Relaxed structures from a DFT study of these cases:
- (cyclopentadienyl)trimethoxohafnium adsorbed on a full inhibitor layer of acetic acid (bound by AcOH → C2H3O2* + ½ H2; 7.4 per nm²) on bare W(110)
- the reaction HfCp(OMe)3 → C8H13HfO3* + H* (by C-H scission; HfCp(OMe)3 = (cyclopentadienyl)trimethoxohafnium) at a full inhibitor layer of acetic acid (bound by AcOH → C2H3O2* + ½ H2; 7.4 per nm²) on bare W(110)
- the reaction [C2H3O2]* + HfCp(OMe)3 → OMe* + [C2H3O2]Hf(C5H5)(OMe)2* (HfCp(OMe)3 = (cyclopentadienyl)trimethoxohafnium) at a full inhibitor layer of acetic acid (bound by AcOH → C2H3O2* + ½ H2; 7.4 per nm²) on bare W(110)
- the reaction HfCp(OMe)3 → Hf(C5H5)(OMe)2* + OMe* (HfCp(OMe)3 = (cyclopentadienyl)trimethoxohafnium) at a full inhibitor layer of acetic acid (bound by AcOH → C2H3O2* + ½ H2; 7.4 per nm²) on bare W(110)
- (cyclopentadienyl)trimethoxohafnium adsorbed on a full inhibitor layer of acetic acid (bound by AcOH → C2H3O2* + ½ H2; 7.4 per nm²), less one molecule per cell, on bare W(110)
- the reaction HfCp(OMe)3 → C8H13HfO3* + H* (by C-H scission; HfCp(OMe)3 = (cyclopentadienyl)trimethoxohafnium) at a full inhibitor layer of acetic acid (bound by AcOH → C2H3O2* + ½ H2; 7.4 per nm²), less one molecule per cell, on bare W(110)
- the reaction HfCp(OMe)3 → Hf(C5H5)(OMe)2* + OMe* (HfCp(OMe)3 = (cyclopentadienyl)trimethoxohafnium) at a full inhibitor layer of acetic acid (bound by AcOH → C2H3O2* + ½ H2; 7.4 per nm²), less one molecule per cell, on bare W(110)
- the reaction [C2H3O2]* + HfCp(OMe)3 → OMe* + [C2H3O2]Hf(C5H5)(OMe)2* (HfCp(OMe)3 = (cyclopentadienyl)trimethoxohafnium) at a full inhibitor layer of acetic acid (bound by AcOH → C2H3O2* + ½ H2; 7.4 per nm²), less one molecule per cell, on bare W(110)

They can include metastable forms and reference structures, such as a clean host or a free molecule. Learned potentials proposed many of the starting structures, and made any amorphous part.

A slab (C28H44HfO23W84), relaxed in r2SCAN+rVV10 with the first 42 atoms held:
180
Lattice="12.9382 0 0 -5.9863 11.47 0 0 0 30" pbc="T T F"
W 3.862 0.273 6
W 11.586 0.819 6
W 6.373 1.365 6
W 1.159 1.912 6
W 8.883 2.458 6
W 3.669 3.004 6
W -1.545 3.55 6
W 6.179 4.096 6
W 0.965 4.643 6
W 8.69 5.189 6
W 3.476 5.735 6
W -1.738 6.281 6
W 5.986 6.827 6
W 0.772 7.374 6
W 8.497 7.92 6
W 3.283 8.466 6
W -1.931 9.012 6
W 5.793 9.558 6
W 0.579 10.104 6
W -4.635 10.651 6
W 3.09 11.197 6
W 0 0 8.235
W 7.724 0.546 8.235
W 2.51 1.092 8.235
W 10.235 1.639 8.235
W 5.021 2.185 8.235
W -0.193 2.731 8.235
W 7.531 3.277 8.235
W 2.317 3.823 8.235
W 10.042 4.37 8.235
W 4.828 4.916 8.235
W -0.386 5.462 8.235
W 7.338 6.008 8.235
W 2.124 6.554 8.235
W -3.09 7.101 8.235
W 4.635 7.647 8.235
W -0.579 8.193 8.235
W 7.145 8.739 8.235
W 1.931 9.285 8.235
W -3.283 9.832 8.235
W 4.441 10.378 8.235
W -0.772 10.924 8.235
W 3.859 0.273 10.467
W 11.59 0.816 10.47
W 6.375 1.364 10.485
W 1.156 1.919 10.471
W 8.886 2.457 10.467
W 3.671 3.005 10.457
W -1.553 3.547 10.467
W 6.179 4.088 10.468
W 0.967 4.639 10.468
W 8.683 5.189 10.462
W 3.478 5.735 10.467
W -1.736 6.282 10.463
W 5.972 6.811 10.451
W 0.772 7.37 10.479
W 8.494 7.923 10.457
W 3.278 8.466 10.463
W -1.928 9.013 10.453
W 5.798 9.561 10.463
W 0.578 10.108 10.465
W -4.619 10.672 10.454
W 3.093 11.194 10.457
W 7.154 8.75 12.535
W 12.93 0 12.68
W 7.736 0.535 12.685
W 2.528 1.081 12.675
W 10.219 1.647 12.677
W 5.011 2.199 12.687
W -0.18 2.723 12.679
W 7.51 3.294 12.676
W 2.317 3.838 12.688
W 10.033 4.359 12.672
W 4.81 4.936 12.681
W -0.414 5.466 12.663
W 7.345 6.013 12.658
W 2.117 6.552 12.672
W -3.108 7.114 12.652
W 4.677 7.652 12.666
W -0.591 8.191 12.68
W 1.958 9.269 12.665
W -3.293 9.831 12.686
W 4.449 10.367 12.683
W -0.757 10.899 12.662
O 2.517 0.828 14.749
O -0.471 5.68 14.736
O -3.292 7.013 14.732
O 1.971 9.032 14.739
O -0.551 10.963 14.729
O 7.501 0.335 14.771
O 10.237 1.898 14.753
O 5.227 2.377 14.765
O 0.045 2.856 14.762
O 7.291 3.22 14.751
O 2.105 3.713 14.752
O 9.988 4.116 14.758
O 4.887 5.226 14.75
O 7.534 6.308 14.755
O 2.14 6.808 14.764
O 4.793 7.456 14.767
O -0.662 7.902 14.764
O -3.291 10.072 14.765
O 4.627 10.505 14.756
O 6.726 11.262 14.777
C 8.576 6.729 15.337
C -0.649 6.776 15.341
C 2.102 7.933 15.347
C 0.501 11.309 15.342
C 6.241 2.851 15.357
C 10.089 3.004 15.351
C 1.083 3.279 15.354
C 4.884 6.336 15.356
C 5.657 10.908 15.361
C -3.351 11.191 15.352
C 6.229 2.982 16.847
C 10.054 2.984 16.848
C 5.016 6.306 16.846
C -0.854 6.701 16.823
C 8.518 6.953 16.817
C 2.231 7.987 16.838
C 0.504 11.106 16.826
C -3.298 11.213 16.847
C 1.09 3.267 16.851
C 5.632 10.936 16.859
H -1.658 5.991 17.023
H 0.121 10.107 17.034
H 6.528 3.993 17.117
H 5.992 5.897 17.098
H 7.624 7.529 17.059
H 3.058 8.654 17.088
H 12.083 0.384 17.221
H 3.08 0.7 17.19
H 9.589 2.062 17.195
H 0.881 2.255 17.206
H 11.081 3.011 17.223
H 2.047 3.607 17.241
H 0.291 3.919 17.209
H 9.516 3.851 17.227
H -3.535 7.484 17.155
H -1.104 7.679 17.232
H 6.207 10.089 17.246
H -2.683 10.391 17.21
H 4.607 10.864 17.218
H -4.311 11.09 17.24
H 1.504 11.226 17.236
H 5.807 0.349 17.291
H 6.966 2.304 17.281
H 5.243 2.772 17.257
H 4.268 5.64 17.28
H 8.442 5.994 17.335
H 0.051 6.321 17.299
H 2.406 6.998 17.251
H 4.925 7.302 17.27
H 1.326 8.413 17.271
H 7.743 4.542 19.247
H 0.72 5.059 19.257
H 4.587 0.327 19.361
H 7.131 6.197 19.437
H 1.512 6.632 19.462
H 2.865 0.505 19.733
O 2.714 4.988 19.741
O 5.774 4.7 19.795
C 7.078 5.18 19.842
C 1.467 5.605 19.842
O 4 2.203 19.947
C 3.872 0.819 20.028
Hf 4.156 4.013 20.589
H 7.463 5.201 20.87
H 1.119 5.643 20.883
H 4.058 0.46 21.049
H 5.606 5.935 22.641
H 2.934 6.133 22.596
C 4.908 5.116 22.722
C 3.501 5.22 22.698
H 1.913 3.655 22.785
C 5.245 3.743 22.833
C 2.962 3.912 22.793
C 4.041 3.003 22.887
H 6.245 3.335 22.86
H 3.961 1.929 22.958
